Computed values

Calculations on an isolated slab with 3 metal-atom layers built from bulk ferroelectric Pca21 Hf$_{0.5}$Zr$_{0.5}$O$_{2}$ in the (001) orientation (polarization along the c axis, alternating Hf/Zr layers, OH⁻ added to the positive side and H⁺ to the negative side, 1 of each per 26 Å² surface cell) with r²SCAN+rVV10 (remark: not checked against measurements) yield a surface stress component parallel to the 5.04 Å lattice vector (positive = tensile) of 1.74 N/m, a surface stress perpendicular to the 5.04 Å cell edge (tensile positive) of -0.63 N/m and an absolute in-plane shear surface stress parallel to the 5.04 Å cell edge of 1.61 N/m. With r²SCAN+rVV10, we obtain for an isolated slab with 8 metal-atom layers built from bulk P42/nmc HfO$_{2}$ in the (110) orientation ((a, b, c) = (3.6, 3.6, 5.2) Å for indexing, 2:1 F-for-O exchange on both faces, 2 O replaced per face per 26 Å² cell) (remark: not checked against measurements; it may have no barrier to the lower form; only metastable) a surface stress component parallel to the 5.04 Å lattice vector (positive = tensile) of 0.07 N/m, a surface stress perpendicular to the 5.04 Å cell edge (tensile positive) of -2.99 N/m and an absolute in-plane shear surface stress parallel to the 5.04 Å cell edge of 0.01 N/m.